| compound | symmetry | theory | density of states N(E) averaged over approximately EF ± 0.2 eV [states/eV per atom] | spin polarisation near the Fermi level [%] | maximum site-projected spin moment [μ_B] |
|---|---|---|---|---|---|
| Pd2NdAs2 | I4/mmm | DFT (PBE) | 1.007 | 61.56 | 3.111 |